DFT results

We ran r²SCAN molecular dynamics on one impact of a neutral 15 eV He atom on clean (100) surface of tungsten (incident along the normal, on a line that passes 1.46 Å from W at the top and 1.59 Å from W at the top, slab at 0 K) (remark: one trajectory, not a mean) and found that its total kinetic energy of the atoms remaining at the end of the 169 fs trajectory is 3.14 eV, its end-of-run PE gain (after 169 fs) is 3.76 eV and its energy dissipated by the damping representing the surrounding solid by the end of the 169 fs run is 0.57 eV.

We ran r²SCAN molecular dynamics on one impact of a neutral 25 eV Ar atom on clean Si(100)-p(2×2) asymmetric-dimer surface after addition of 13.5 F/nm² (incident along the normal, aimed at a point 0.1 Å from the middle of the widest gap between the top atoms, on a line that passes 1.44 Å from F 0.5 Å below the top and 0.89 Å from Si 3.5 Å below the top, slab at 0 K) (remark: one trajectory, not a mean) and found that its total kinetic energy of the atoms remaining at the end of the 702 fs trajectory is 5.03 eV, its end-of-run PE gain (after 702 fs) is 6.77 eV and its energy dissipated by the damping representing the surrounding solid by the end of the 702 fs run is 11.93 eV.

When one impact of a neutral 48 eV Ar atom on C(0001) (graphite) (incident along the normal, on a line that passes 0.70 Å from C at the top and 0.72 Å from C at the top, slab at 0 K) is calculated with r²SCAN molecular dynamics (remark: the whole top sheet rose, which only so small a cell allows; one trajectory, not a mean), the total kinetic energy of the atoms remaining at the end of the 387 fs trajectory is 11.63 eV, the end-of-run PE gain (after 387 fs) is 14.49 eV and the energy dissipated by the damping representing the surrounding solid by the end of the 387 fs run is 13.63 eV.

We ran r²SCAN molecular dynamics on one impact of a neutral 6.8 eV Xe atom on bare Pt(111) (incident at 45° from the normal, on a line that passes 1.34 Å from Pt at the top and 1.03 Å from Pt at the top, slab at 0 K) (remark: one trajectory, not a mean) and found that its total kinetic energy of the atoms remaining at the end of the 412 fs trajectory is 1.32 eV, its end-of-run PE gain (after 412 fs) is 0.93 eV and its energy dissipated by the damping representing the surrounding solid by the end of the 412 fs run is 1.05 eV.

When one impact of a neutral 25 eV F atom on fluorinated m-HfO2(-111) (18.3 F/nm²) (incident along the normal, on a line that passes 1.14 Å from F 1.0 Å above the top and 1.30 Å from Hf 0.5 Å below the top, slab at 0 K) is calculated with r²SCAN molecular dynamics (remark: one trajectory, not a mean), the total kinetic energy of the atoms remaining at the end of the 252 fs trajectory is 9.58 eV, the end-of-run PE gain (after 252 fs) is 8.49 eV and the energy dissipated by the damping representing the surrounding solid by the end of the 252 fs run is 7.36 eV.